With r2SCAN+rVV10, we obtain for a surface Ge atom (bonded to 3 Si, and to Hf of the adsorbate; 0.2 Å below the adsorbate-free surface's top heavy atom) beside reacted HfCp(NMe2)3 (split into C9H17HfN2 (on Ge) and C2H6N (on Si)) on bare Si0.5Ge0.5(100), with buckled dimers (p(2×2)) (coverage 0.82 per nm²) (remark: one random arrangement of the alloy; other products may be lower) a shortest Ge–Si bond length of 2.44 Å, a distance from Ge to its farthest bonded Si neighbor of 2.52 Å and a Ge–Hf(ads) bond length of 2.78 Å.